Calculated properties

compound & symmetry & system & functional & result \\
\hline
tetragonal elemental tantalum & P4$_{2}$/mnm, #136 & ruthenium interstitial migration & r2SCAN meta-GGA & magnetic moment of Ru (in the lowest state) 0.0 μB; relaxation volume (in the lowest state) 17.6 Å³; shortest Ru-Ta distance (in the lowest state) 2.40 Å \\
tetragonal moly disilicide & I4/mmm, #139 & ruthenium interstitial migration & r2SCAN meta-GGA & magnetic moment of Ru (at the transition state) 0.34 μB; relaxation volume (at the transition state) 25.7 Å³; shortest Ru-Si distance (at the transition state) 2.16 Å; shortest Ru-Mo distance (at the transition state) 2.43 Å \\
hexagonal titanium aluminum carbide (Ti$_{2}$AlC) & P6$_{3}$/mmc, #194 & ruthenium interstitial migration & r2SCAN meta-GGA & magnetic moment of Ru (at the transition state) 0.11 μB; relaxation volume (at the transition state) 9.2 Å³; shortest Ru-Al distance (at the transition state) 2.33 Å; shortest Ru-Ti distance (at the transition state) 2.48 Å \\